orthorhombic Ti2Zn2Al intermetallic in Cmmm, (111) slab; BEEF-vdW, on RPBE's structures; BEEF-vdW-computed energy of adsorption for CO: -1.97 eV
tetragonal tantalum ruthenium boride Ta3Ru5B2 (100) surface in P4/mbm; BEEF-vdW, on RPBE's structures; BEEF-vdW-computed energy of adsorption for CO: -2.33 eV
orthorhombic zirconium boride Zr3B4 (001) surface in Immm; BEEF-vdW, on RPBE's structures; BEEF-vdW-computed energy of adsorption for CO: -3.21 eV
tetragonal ThAg8Al4 intermetallic in I4/mmm, (110) slab; BEEF-vdW, on RPBE's structures; BEEF-vdW-computed energy of adsorption for CO: -0.65 eV
hexagonal vanadium platinum carbide V2PtC (0001) surface in P63/mmc; BEEF-vdW, on RPBE's structures; BEEF-vdW-computed energy of adsorption for CO: -2.37 eV
monoclinic hafnium iron silicide Hf3FeSi3 (20-1) surface in C2/m; BEEF-vdW, on RPBE's structures; BEEF-vdW-computed energy of adsorption for CO: -1.97 eV
HoPd2Al3 in P6/mmm, (0001) surface, slab: large; BEEF-vdW, on RPBE's structures; BEEF-vdW-computed energy of adsorption for CO: -1.13 eV
orthorhombic zirconium tantalum carbide ZrTa2C3 (010) surface in Immm; BEEF-vdW, on RPBE's structures; BEEF-vdW-computed energy of adsorption for CO: -0.73 eV
orthorhombic strontium rhodium arsenide Sr2Rh3As3 (001) surface in Immm; BEEF-vdW, on RPBE's structures; BEEF-vdW-computed energy of adsorption for CO: -0.77 eV
cubic lithium gold germanide Li2AuGe (111) surface in F-43m; BEEF-vdW, on RPBE's structures (remark: relaxed again to a volume 8% larger than its try's); BEEF-vdW-computed energy of adsorption for CO: -0.52 eV
NaNb2O4 in Pbcm, (010) surface; BEEF-vdW, on RPBE's structures; BEEF-vdW-computed energy of adsorption for CO: -0.43 eV
ZrTa5C6 in C2/m, (10-1) surface; BEEF-vdW, on RPBE's structures; BEEF-vdW-computed energy of adsorption for CO: -0.78 eV
monoclinic tungsten boride W4B3 (001) surface in Pc, slab: large; BEEF-vdW, on RPBE's structures; BEEF-vdW-computed energy of adsorption for CO: -1.72 eV
tetragonal TiTc2 intermetallic in I4/mmm, (110) slab; BEEF-vdW, on RPBE's structures; BEEF-vdW-computed energy of adsorption for CO: -2.05 eV
orthorhombic molybdenum rhodium boride Mo2RhB2 (110) surface in Pnnm; BEEF-vdW, on RPBE's structures; BEEF-vdW-computed energy of adsorption for CO: -1.79 eV
tetragonal lanthanum platinum germanide LaPt5Ge2 (001) surface in I4/mmm, slab: large; BEEF-vdW, on RPBE's structures; BEEF-vdW-computed energy of adsorption for CO: -0.07 eV
Zr4Ta2C5 in C2/m, (131) surface; BEEF-vdW, on RPBE's structures; BEEF-vdW-computed energy of adsorption for CO: -2.23 eV
hexagonal Ni2 Sb1 Te1 (10-10) surface in P-6m2; BEEF-vdW, on RPBE's structures; BEEF-vdW-computed energy of adsorption for CO: -1.07 eV
hexagonal barium platinum antimonide BaPtSb (10-11) surface in P-6m2; BEEF-vdW, on RPBE's structures; BEEF-vdW-computed energy of adsorption for CO: -1.34 eV
monoclinic Y4Pt3Ga intermetallic in Pm, (210) slab, slab: large; BEEF-vdW, on RPBE's structures; BEEF-vdW-computed energy of adsorption for CO: -1.36 eV
monoclinic hafnium iron germanide Hf3FeGe3 (001) surface in C2/m; BEEF-vdW, on RPBE's structures; BEEF-vdW-computed energy of adsorption for CO: -1.59 eV
rhombohedral Sr2Rh3Zn intermetallic in R-3m, (0001) slab; BEEF-vdW, on RPBE's structures; BEEF-vdW-computed energy of adsorption for CO: -3.25 eV